Computed values

| compound | case | functional | remark | ¹⁷O quadrupole coupling C_Q (eQV_zz/h) [MHz] |
|---|---|---|---|---|
| amorphous InGaZnO4 (cooled at 3 K/ps) | O atom (bonded to 2 Ga and 1 Zn; 3.34 Å from the defect) at an O vacancy holding one H (charge -1; as H on metal; the missing O was bonded to 1 Ga and 3 Zn; nearest metals Zn at 2.0 Å, Ga at 2.0 Å, In at 2.1 Å, Zn at 2.8 Å and Ga at 2.9 Å) | HSE06 on r2SCAN geometries | such values missed their lab check; a learned potential made the glass; metals trap two of the electrons, and in HSE06 such forms are almost never as stable as charge +1 | 5.22 |